Calculated properties

| formula | space group | method | bulk modulus [GPa] |
|---|---|---|---|
| Sr₄PtBO₃N | P4/nmm | LDA | 117 |